{"compound": "Ru (0001), bare", "system": "reaction [C4H9S]* + MoO2Cl2 → Cl* + [C4H9S]MoO2Cl* at a full inhibitor layer of butanethiol (bound by BuSH → C4H9S* + ½ H2; 5.7 per nm²), less one molecule per cell,, 1.57 nm² surface unit cell", "method": "r²SCAN+rVV10", "remark": "not checked against measurements", "reaction energy to the adsorbed products, relative to the separated reactants [eV]": -2.97}